First-principles data

formula  symmetry  method  remark  result
BaCaSn  #129  r2SCAN  -  reciprocal of the direction-averaged inverse hole effective mass 0.348 mₑ
GaAlB$_2$N$_4$  #38  OFR2  -  reciprocal of the direction-averaged inverse hole effective mass 0.607 mₑ
KTlS  #156  LDA  -  reciprocal of the direction-averaged inverse hole effective mass 0.927 mₑ; Hill-averaged shear modulus G$_H$ 10.73 GPa; isotropic Young's modulus in the Voigt–Reuss–Hill (VRH) scheme 27.95 GPa; elastic stiffness constant C$_{11}$ 39.32 GPa; elastic stiffness constant C$_{12}$ 13.95 GPa
In2Al4As3PSb2  C2  optB88-vdW  -  reciprocal of the direction-averaged inverse hole effective mass 0.134 mₑ
CsRbLi$_2$Mg$_2$O$_4$  #8  PBEsol  doubtful  reciprocal of the direction-averaged inverse hole effective mass 2.348 mₑ
Ca2ScTaO6  Fm-3m  r²SCAN+D3(BJ)-ATM  doubtful  reciprocal of the direction-averaged inverse hole effective mass 1.274 mₑ
SrPb4Se5  Immm  HSE06  -  reciprocal of the direction-averaged inverse hole effective mass 0.203 mₑ; Hill-averaged shear modulus G$_H$ 28.20 GPa; isotropic Young's modulus in the Voigt–Reuss–Hill (VRH) scheme 71.08 GPa; ν$_{VRH}$ 0.260; isotropic aggregate V$_P$ 3.446 km/s; transverse sound velocity v$_t$ of the polycrystalline aggregate 1.962 km/s
Al2B4N3P3  C222  vdW-DF2  -  reciprocal of the direction-averaged inverse hole effective mass 0.605 mₑ
Ca$_2$ZnO$_3$  #11  AK13  doubtful  reciprocal of the direction-averaged inverse hole effective mass 1.221 mₑ
LaPtSb  #216  TASK  -  reciprocal of the direction-averaged inverse hole effective mass 0.061 mₑ
Ba5Bi2OSe  P4/mmm  AK13  -  reciprocal of the direction-averaged inverse hole effective mass 0.381 mₑ
Pb$_2$CdSn$_3$S$_6$  #12  LDA  doubtful: the gap is so narrow that the bands may be inverted  reciprocal of the direction-averaged inverse hole effective mass 0.142 mₑ
Cs$_2$Na$_3$LiAsP  #6  r2SCAN  doubtful  reciprocal of the direction-averaged inverse hole effective mass 1.082 mₑ
Cu$_2$B$_2$S$_3$Se  #5  PBEsol+D3(BJ)  -  reciprocal of the direction-averaged inverse hole effective mass 0.488 mₑ
BiNbBaO6  P312  PBEsol+U  -  reciprocal of the direction-averaged inverse hole effective mass 2.130 mₑ
SnPbAuI7  P1  PBEsol  doubtful  reciprocal of the direction-averaged inverse hole effective mass 0.720 mₑ
Sn$_3$S$_5$Se  #146  LDA  -  reciprocal of the direction-averaged inverse hole effective mass 0.525 mₑ; Hill-averaged shear modulus G$_H$ 25.07 GPa; isotropic Young's modulus in the Voigt–Reuss–Hill (VRH) scheme 62.53 GPa; elastic stiffness constant C$_{11}$ 135.7 GPa; elastic stiffness constant C$_{12}$ 36.38 GPa
Zr$_3$Pt$_3$GeSi$_2$  #44  r2SCAN  -  reciprocal of the direction-averaged inverse hole effective mass 0.421 mₑ; max. Γ phonon freq. (computed cell) 317.1 cm-1
MgHg$_2$Zn$_2$Te$_5$  #44  LDA  -  reciprocal of the direction-averaged inverse hole effective mass 0.130 mₑ
CsGaPH  #156  PBEsol+D3(BJ)+SOC  -  reciprocal of the direction-averaged inverse hole effective mass 0.554 mₑ
Al5Sb3Te3  Pmm2  r2SCAN  -  reciprocal of the direction-averaged inverse hole effective mass 0.729 mₑ
Al$_4$GeSb$_2$Te  #121  r²SCAN+D3(BJ)  -  reciprocal of the direction-averaged inverse hole effective mass 0.223 mₑ
In2Ga2Se2STe  Cm  r²SCAN+D3(BJ)  -  reciprocal of the direction-averaged inverse hole effective mass 0.311 mₑ; max. Γ phonon freq. (computed cell) 298.6 cm-1; ΔH$_{mix}$ relative to In$_2$Ga$_2$Se$_3$Te (Cm) and In$_2$Ga$_2$S$_3$Te (Cm) 10.33 meV atom⁻¹
LiTa$_2$NbO$_8$  #5  PBEsol  doubtful: the cell isn't fully relaxed  reciprocal of the direction-averaged inverse hole effective mass 1.846 mₑ; Hill-averaged shear modulus G$_H$ 62.26 GPa; isotropic Young's modulus in the Voigt–Reuss–Hill (VRH) scheme 157.2 GPa; max. Γ phonon freq. (computed cell) 894.4 cm-1; ΔH$_{mix}$ relative to LiTa$_3$O$_8$ (C2/c) and LiNb$_3$O$_8$ (C2/c) -2.311 meV atom⁻¹; ν$_{VRH}$ 0.263
KLiTl$_2$O$_2$  #8  r2SCAN  -  reciprocal of the direction-averaged inverse hole effective mass 1.556 mₑ
W$_4$Se$_3$S$_3$Te$_2$  #1  r²SCAN+D3(BJ)  -  reciprocal of the direction-averaged inverse hole effective mass 0.860 mₑ; max. Γ phonon freq. (computed cell) 398.6 cm-1; ΔH$_{mix}$ relative to W$_2$S$_3$Te (Cm) and W$_2$Se$_3$Te (Cm) 10.55 meV atom⁻¹
AlAsO4  Cmmm  r2SCAN  -  reciprocal of the direction-averaged inverse hole effective mass 1.278 mₑ
YGeTe$_3$  #162  rVV10+SOC  doubtful: the gap is so narrow that the bands may be inverted  reciprocal of the direction-averaged inverse hole effective mass 0.273 mₑ
TiRhAs  F-43m  PBEsol+SOC  -  reciprocal of the direction-averaged inverse hole effective mass 0.585 mₑ
CsLiZrBr$_4$Cl$_2$  #5  SG4  doubtful  reciprocal of the direction-averaged inverse hole effective mass 7.254 mₑ
LuSbO4  Cmmm  r2SCAN  doubtful  reciprocal of the direction-averaged inverse hole effective mass 1.198 mₑ
B$_2$CSe  #122  r2SCAN  -  reciprocal of the direction-averaged inverse hole effective mass 0.332 mₑ